DFT results

TiTaNbRh (space group P4mm), Au_Rh, 12.5% Au-doped
functional: optB86b-vdW
density of states within about 0.4 eV of the Fermi level: 0.839 states/eV per atom

KBaHgSb (space group F-43m)
functional: r2SCAN
calculated band gap: 1.11 eV

Ag3SF2 (space group Immm), (010) surface, 7.3 Å film
functional: PBEsol
work function: 5.10 eV

HfCu4Zn4 (space group I4/mmm), (110) surface, 11.9 Å film
functional: r2SCAN
mean distance to the nearest neighbour: 2.584 Å
distance between the film's outermost nuclei: 9.960 Å
shortest distance between two atoms: 2.506 Å

Ga2Al2S2TeSe3 (space group P1)
functional: MS1
calculated band gap: 2.51 eV

VPdS2 (space group P-6m2), (11-20) surface, 6.1 Å film
functional: LDA
calculated band gap: 0.00 eV

Hf3Zr3ZnBi2 (space group P31m), P_Bi, site fraction 1/12
functional: PBEsol
density of states within about 0.4 eV of the Fermi level: 0.630 states/eV per atom

Al6P4AsSb (space group Pm), V_P^{0} (site 2 of 4), supercell of 48 atoms
functional: r2SCAN
net spin moment of the cell: 1 μB
largest spin moment on one atom: 0.107 μB